- TiNb2Sn (F-43m): WC (remark: doubtful: it includes the strain energy of another functional's geometry) formation enthalpy -0.18 eV per atom